Q: What does DFT (PBEsol) give for a (10-11) slab of trigonal Mg7In2 intermetallic [P-31m] (8.1 Å thick film)?
A: The density of states within about 0.2 eV of the Fermi level is 0.435 states/eV per atom.

Task: estimate the r2SCAN meta-GGA result for a neutral barium-site vacancy in tetragonal Ba2ZnAl7 intermetallic [P-4m2] (40 atoms per supercell).
Answer: mean outward shift of the defect site's first shell of neighbours -0.044 Å and largest shift of a host atom 0.070 Å

Task: estimate the optB88-vdW result for Ni substituting for Zn (next to 7 Ag, 2 Au and 3 Zn) in Au2Ag5Zn4 [C2/m] (1 in 12) (remark: doubtful: it includes the strain energy of another functional's geometry).
Answer: substitution energy 0.63 eV

Q: What does r2SCAN meta-GGA give for a (10-10) slab of hexagonal Sc3Ru2NiSn3 intermetallic [P-62m] (19.2 Å thick film)?
A: The work function is 3.94 eV.

Task: estimate the PET-MAD-S 1.6 (machine-learned potential) result for tetragonal Fr2VOF5 [I4mm].
Answer: shear modulus (Hill average) 8.42 GPa, Young's modulus (Hill average) 22.88 GPa, elastic constant C11 40.32 GPa, elastic constant C12 20.12 GPa, elastic constant C13 21.59 GPa and elastic constant C33 34.59 GPa

Q: What does DFT-LDA give for a 2D slab of ilmenite SnTiO3 (layer count 1)?
A: The electron affinity is 3.42 eV.

Q: What does r2SCAN-L give for the neutral potassium interstitial in EuGe2-type BaSi2 (Si-rich environment, 54 atoms per supercell) (remark: doubtful: it includes the strain energy of another functional's geometry)?
A: The formation energy is 3.50 eV.

Task: estimate the PET-OMat-S (machine-learned potential) result for Sc2Pt2In [P4/mbm].
Answer: shear modulus (Hill average) 38.86 GPa, Young's modulus (Hill average) 104.4 GPa, elastic constant C11 165.2 GPa, elastic constant C12 91.81 GPa, elastic constant C13 89.90 GPa and elastic constant C33 135.6 GPa